DFT results

Task: estimate the DFT (r2SCAN) result for Pt7Ru (Fm-3m).
Answer: bare conduction-electron plasma energy Ep 4.85 eV, plasmonic quality factor −ε1/ε2 at 633 nm 1.1, solar energy absorption of an opaque layer 19 %, T_lum (film thickness 10 nm) 15 % and avg. Im ε_inter for λ from 800 to 2500 nm 101

Q: What does DFT (r2SCAN) give for Zn7Ca2 (R-3m)?
A: The bare conduction-electron plasma energy Ep is 4.76 eV, the minimum Drude plasma frequency over polarization directions is 3.75 eV, the energy of the lowest-lying plasmon is 11.70 eV, the plasmonic quality factor −ε1/ε2 at 633 nm is 0.85, the solar energy absorption of an opaque layer is 28 % and the T_lum (film thickness 10 nm) is 27 %.

Task: estimate the DFT (r2SCAN) result for Pt3RhBa2Sb4 (P-4m2).
Answer: bare conduction-electron plasma energy Ep 4.06 eV, minimum Drude plasma frequency over polarization directions 1.96 eV, energy of the lowest-lying plasmon 12.47 eV, plasmonic quality factor −ε1/ε2 at 633 nm 0.12, solar energy absorption of an opaque layer 46 % and T_lum (film thickness 10 nm) 38 %

Task: estimate the DFT (r2SCAN) result for Pd8SbP2 (C2/m).
Answer: bare conduction-electron plasma energy Ep 4.11 eV, minimum Drude plasma frequency over polarization directions 3.72 eV, energy of the lowest-lying plasmon 16.16 eV, plasmonic quality factor −ε1/ε2 at 633 nm 0.36, solar energy absorption of an opaque layer 41 % and T_lum (film thickness 10 nm) 31 %

Task: estimate the DFT (r2SCAN) result for Ba2Au7Al12 (P-6).
Answer: bare conduction-electron plasma energy Ep 3.55 eV, minimum Drude plasma frequency over polarization directions 2.65 eV, energy of the lowest-lying plasmon 13.12 eV, plasmonic quality factor −ε1/ε2 at 633 nm 0.31, solar energy absorption of an opaque layer 34 % and T_lum (film thickness 10 nm) 20 %

Task: estimate the DFT (r2SCAN) result for IrMgP (Pnma).
Answer: bare conduction-electron plasma energy Ep 3.47 eV, minimum Drude plasma frequency over polarization directions 2.80 eV, energy of the lowest-lying plasmon 21.11 eV, solar energy absorption of an opaque layer 54 %, T_lum (film thickness 10 nm) 36 % and width of the hyperbolic region 0.00 eV

Q: What does DFT (r2SCAN) give for Au3Sc4Ge (R-3m)?
A: The bare conduction-electron plasma energy Ep is 3.60 eV, the energy of the lowest-lying plasmon is 13.34 eV, the solar energy absorption of an opaque layer is 48 %, the T_lum (film thickness 10 nm) is 38 %, the width of the hyperbolic region is 0.00 eV and the avg. Im ε_inter for λ from 800 to 2500 nm is 26.

Q: What does DFT (r2SCAN) give for IrScLa (P4/nmm)?
A: The bare conduction-electron plasma energy Ep is 4.28 eV, the minimum Drude plasma frequency over polarization directions is 3.81 eV, the energy of the lowest-lying plasmon is 12.22 eV, the solar energy absorption of an opaque layer is 47 %, the T_lum (film thickness 10 nm) is 35 % and the width of the hyperbolic region is 0.00 eV.

Q: What does DFT (r2SCAN) give for ZnPd2Ti3 (P4mm)?
A: The bare conduction-electron plasma energy Ep is 3.43 eV, the minimum Drude plasma frequency over polarization directions is 2.77 eV, the energy of the lowest-lying plasmon is 12.57 eV, the solar energy absorption of an opaque layer is 41 %, the T_lum (film thickness 10 nm) is 21 % and the width of the hyperbolic region is 0.00 eV.

Task: estimate the DFT (r2SCAN) result for AlCu5Pd6 (Cmmm).
Answer: bare conduction-electron plasma energy Ep 5.46 eV, minimum Drude plasma frequency over polarization directions 5.33 eV, plasmonic quality factor −ε1/ε2 at 633 nm 0.52, solar energy absorption of an opaque layer 36 %, T_lum (film thickness 10 nm) 27 % and width of the hyperbolic region 0.00 eV

Q: What does DFT (r2SCAN) give for Mo3NbTa2 (P4/mmm)?
A: The bare conduction-electron plasma energy Ep is 7.77 eV, the minimum Drude plasma frequency over polarization directions is 7.27 eV, the energy of the lowest-lying plasmon is 11.20 eV, the plasmonic quality factor −ε1/ε2 at 633 nm is 0.19, the solar energy absorption of an opaque layer is 33 % and the T_lum (film thickness 10 nm) is 25 %.

Q: What does DFT (r2SCAN) give for SnInBa2O6 (Fm-3m)?
A: The bare conduction-electron plasma energy Ep is 1.83 eV, the energy of the lowest-lying plasmon is 1.24 eV, the width of the transparent window on the high-energy side of the plasmon is 4.96 eV, the solar energy absorption of an opaque layer is 79 %, the T_lum (film thickness 10 nm) is 97 % and the avg. Im ε_inter for λ from 800 to 2500 nm is 2.0.

Task: estimate the DFT (r2SCAN) result for Sc2Cu2Bi (P4/mbm).
Answer: bare conduction-electron plasma energy Ep 3.10 eV, minimum Drude plasma frequency over polarization directions 2.46 eV, energy of the lowest-lying plasmon 14.30 eV, solar energy absorption of an opaque layer 43 %, T_lum (film thickness 10 nm) 19 % and width of the hyperbolic region 0.00 eV

Task: estimate the DFT (r2SCAN) result for LaMgIn2Al (I-4m2).
Answer: bare conduction-electron plasma energy Ep 3.46 eV, minimum Drude plasma frequency over polarization directions 3.25 eV, energy of the lowest-lying plasmon 11.90 eV, solar energy absorption of an opaque layer 41 %, T_lum (film thickness 10 nm) 18 % and width of the hyperbolic region 0.00 eV

Q: What does DFT (r2SCAN) give for Rh4NiMn5 (P4/mmm)?
A: The bare conduction-electron plasma energy Ep is 4.64 eV, the minimum Drude plasma frequency over polarization directions is 4.34 eV, the plasmonic quality factor −ε1/ε2 at 633 nm is 0.35, the solar energy absorption of an opaque layer is 39 %, the T_lum (film thickness 10 nm) is 29 % and the width of the hyperbolic region is 0.00 eV.

Task: estimate the DFT (r2SCAN) result for Be12Cr (I4/mmm).
Answer: bare conduction-electron plasma energy Ep 4.41 eV, minimum Drude plasma frequency over polarization directions 3.89 eV, energy of the lowest-lying plasmon 19.86 eV, solar energy absorption of an opaque layer 46 %, T_lum (film thickness 10 nm) 27 % and width of the hyperbolic region 0.00 eV

Q: What does DFT (r2SCAN) give for InNiEr (P-62m)?
A: The bare conduction-electron plasma energy Ep is 3.88 eV, the minimum Drude plasma frequency over polarization directions is 3.12 eV, the energy of the lowest-lying plasmon is 14.03 eV, the solar energy absorption of an opaque layer is 43 %, the T_lum (film thickness 10 nm) is 23 % and the width of the hyperbolic region is 0.00 eV.

Q: What does DFT (r2SCAN) give for Ca2AgGa6Sn (P-4m2)?
A: The bare conduction-electron plasma energy Ep is 4.69 eV, the minimum Drude plasma frequency over polarization directions is 1.98 eV, the energy of the lowest-lying plasmon is 13.04 eV, the solar energy absorption of an opaque layer is 38 %, the T_lum (film thickness 10 nm) is 16 % and the width of the hyperbolic region is 0.39 eV.

Task: estimate the DFT (r2SCAN) result for AuNbTi2 (P4/mmm).
Answer: bare conduction-electron plasma energy Ep 5.06 eV, minimum Drude plasma frequency over polarization directions 4.20 eV, energy of the lowest-lying plasmon 12.23 eV, plasmonic quality factor −ε1/ε2 at 633 nm 0.26, solar energy absorption of an opaque layer 38 % and T_lum (film thickness 10 nm) 23 %

Task: estimate the DFT (r2SCAN) result for ordered Hf0.5Zr0.5Pd2Ga (P-6m2).
Answer: bare conduction-electron plasma energy Ep 4.61 eV, minimum Drude plasma frequency over polarization directions 3.42 eV, energy of the lowest-lying plasmon 14.00 eV, solar energy absorption of an opaque layer 48 %, T_lum (film thickness 10 nm) 35 % and width of the hyperbolic region 0.00 eV

Task: estimate the DFT (r2SCAN) result for ZrNbB4 (Immm).
Answer: bare conduction-electron plasma energy Ep 6.73 eV, minimum Drude plasma frequency over polarization directions 6.32 eV, energy of the lowest-lying plasmon 22.14 eV, plasmonic quality factor −ε1/ε2 at 633 nm 0.39, solar energy absorption of an opaque layer 36 % and T_lum (film thickness 10 nm) 32 %

Task: estimate the DFT (r2SCAN) result for AuSbAs2 (C2/m).
Answer: bare conduction-electron plasma energy Ep 6.88 eV, minimum Drude plasma frequency over polarization directions 5.88 eV, energy of the lowest-lying plasmon 17.24 eV, plasmonic quality factor −ε1/ε2 at 633 nm 0.52, solar energy absorption of an opaque layer 33 % and T_lum (film thickness 10 nm) 22 %

Q: What does DFT (r2SCAN) give for Ga7Ag5 (C2/m)?
A: The bare conduction-electron plasma energy Ep is 5.76 eV, the minimum Drude plasma frequency over polarization directions is 4.83 eV, the energy of the lowest-lying plasmon is 11.53 eV, the plasmonic quality factor −ε1/ε2 at 633 nm is 0.97, the solar energy absorption of an opaque layer is 21 % and the T_lum (film thickness 10 nm) is 16 %.

Q: What does DFT (r2SCAN) give for CaAg4In (F-43m)?
A: The bare conduction-electron plasma energy Ep is 5.29 eV, the energy of the lowest-lying plasmon is 9.16 eV, the plasmonic quality factor −ε1/ε2 at 633 nm is 0.73, the solar energy absorption of an opaque layer is 31 %, the T_lum (film thickness 10 nm) is 22 % and the avg. Im ε_inter for λ from 800 to 2500 nm is 26.

Q: What does r²SCAN+rVV10 give for TaBSe (R-3m)?
A: The bare conduction-electron plasma energy Ep is 2.93 eV, the minimum Drude plasma frequency over polarization directions is 0.59 eV, the energy of the lowest-lying plasmon is 22.88 eV, the solar energy absorption of an opaque layer is 55 %, the T_lum (film thickness 10 nm) is 38 % and the width of the hyperbolic region is 0.06 eV.

Task: estimate the DFT (r2SCAN) result for AlAgY2 (P4/mmm).
Answer: bare conduction-electron plasma energy Ep 4.23 eV, minimum Drude plasma frequency over polarization directions 4.12 eV, energy of the lowest-lying plasmon 12.20 eV, plasmonic quality factor −ε1/ε2 at 633 nm 0.04, solar energy absorption of an opaque layer 48 % and T_lum (film thickness 10 nm) 31 %

Task: estimate the DFT (r2SCAN) result for AlLa2Ge3 (Pmm2).
Answer: bare conduction-electron plasma energy Ep 3.70 eV, minimum Drude plasma frequency over polarization directions 2.92 eV, energy of the lowest-lying plasmon 13.90 eV, plasmonic quality factor −ε1/ε2 at 633 nm 0.57, solar energy absorption of an opaque layer 39 % and T_lum (film thickness 10 nm) 34 %

Task: estimate the DFT (r2SCAN) result for Pd6Ba2GeSb (C2/m).
Answer: bare conduction-electron plasma energy Ep 2.81 eV, minimum Drude plasma frequency over polarization directions 2.27 eV, energy of the lowest-lying plasmon 10.27 eV, solar energy absorption of an opaque layer 49 %, T_lum (film thickness 10 nm) 28 % and width of the hyperbolic region 0.00 eV

Q: What does DFT (r2SCAN) give for In5PtCa (P4/mmm)?
A: The bare conduction-electron plasma energy Ep is 5.57 eV, the minimum Drude plasma frequency over polarization directions is 5.19 eV, the energy of the lowest-lying plasmon is 11.72 eV, the plasmonic quality factor −ε1/ε2 at 633 nm is 0.59, the solar energy absorption of an opaque layer is 30 % and the T_lum (film thickness 10 nm) is 21 %.

Q: What does DFT (r2SCAN) give for Al2Rh2NiCrTi2 (P-4m2)?
A: The bare conduction-electron plasma energy Ep is 2.73 eV, the minimum Drude plasma frequency over polarization directions is 2.67 eV, the energy of the lowest-lying plasmon is 17.13 eV, the solar energy absorption of an opaque layer is 48 %, the T_lum (film thickness 10 nm) is 22 % and the width of the hyperbolic region is 0.00 eV.

Q: What does DFT (r2SCAN) give for epsilon1-Cu3Ge (Pmmn)?
A: The bare conduction-electron plasma energy Ep is 7.05 eV, the minimum Drude plasma frequency over polarization directions is 6.40 eV, the plasmonic quality factor −ε1/ε2 at 633 nm is 0.04, the solar energy absorption of an opaque layer is 32 %, the T_lum (film thickness 10 nm) is 24 % and the avg. Im ε_inter for λ from 800 to 2500 nm is 23.

Task: estimate the DFT (r2SCAN) result for RuCr3Nb4 (Pmmm).
Answer: bare conduction-electron plasma energy Ep 5.52 eV, minimum Drude plasma frequency over polarization directions 5.01 eV, energy of the lowest-lying plasmon 11.01 eV, solar energy absorption of an opaque layer 38 %, T_lum (film thickness 10 nm) 12 % and width of the hyperbolic region 0.00 eV